[LAK on r2SCAN geometries] InGaZnO4 (amorphous, quench rate = 3 K/ps), In atom (neighbours O at 2.08, 2.10, 2.11, 2.13 and 2.32 Å; nearest metal Ga at 3.14 Å; 3.81 Å from the defect) at an O vacancy (charge +1; the missing O was bonded to 1 In, 1 Ga and 2 Zn; nearest metals Ga at 1.6 Å, In at 2.1 Å, Zn at 2.5 Å, Zn at 2.5 Å and Zn at 3.7 Å) (remark: not checked against measurements; a learned potential made the glass; the isotropic part lacks core polarization; this form is never the stable one in HSE06): isotropic part of the ¹¹⁵In hyperfine tensor = 99.0 MHz, weakest principal hyperfine coupling to the indium-115 nucleus = 97.0 MHz, ¹¹⁵In HFCC (intermediate-magnitude principal component) = 97.0 MHz, A_max(¹¹⁵In) (hyperfine principal value of largest magnitude) = 101 MHz